Within RPBE, B at a Σ = 13 (320)[001] symmetric tilt GB in face-centred cubic Cu (one solute atom per 0.69 nm²) (remark: the same calculation in r2SCAN missed its lab check) is found to have a min E_seg vs. interstitial solute in bulk Cu (E_seg < 0: segregation favored) of -1.25 eV.